Within r²SCAN+rVV10, magnesium and silicon co-doped GaN, hexagonal BN-like polymorph with planarity enforced, 8.33% and 8.33% of cation sites respectively (+2% biaxial strain relative to the wurtzite phase's (0001) plane, one Ga40Mg4Si4N48 SQS cell) is found to have an average effective coordination number of N of 3.3 and an average bond length of N of 1.885 Å.
cubic rocksalt (B1) AlN with magnesium and tungsten substituting 6.25% and 2.08% of the cations, respectively (cell and ions relaxed to zero stress, single Al44Mg3WN48 SQS cell) was studied in r²SCAN+rVV10, where its average effective coordination number of N equals 5.9 and its average bond length of N equals 2.027 Å.